Computed values

Within RPA+ on HSE06's orbitals, As-vacancy-assisted migration of As-site Se in gallium arsenide (zinc-blende, charge state -2) (remark: The program warned of gap_may_close; this method missed its lab check) is found to have a migration energy for three-dimensional diffusion of 3.10 eV.
Within r2SCAN with HSE06 band edges, a Ca-on-Zn antisite in scheelite-type ZnCaF4 (optimal growth conditions for forming the defect) is found to have a formation energy for E_F in the middle of the band gap of 0.48 eV.